DFT results

At the r2SCAN meta-GGA level, infinite-layer CaCuO2 shows a cell length a of 3.833 Å and a lattice parameter c of 3.164 Å. Experiment gives it a = 3.85, c = 3.16 Å (tetragonal).